Calculated properties

## Mg4PdAg2 (R-3m, #166), Pt_Ag, 1 of 8 replaced
PET-MAD-S 1.6 (machine-learned potential) results
substitution energy: -1.65 eV

## Ta2Ti3C5 (R-3m), N substituting for C (next to 6 Ti), 1 in 20
DFT-PBEsol results
substitution energy: -2.12 eV

## Ba2Ca2As2O (I4/mmm, #139), Te_As, 1 of 10 replaced
DFT-HSE06 results
substitution energy: -0.21 eV

## fluorite-type PtAl2 (Fm-3m), Bi substituting for Al, 1 in 16
SevenNet-l3i5 (machine-learned potential) results
substitution energy: 1.31 eV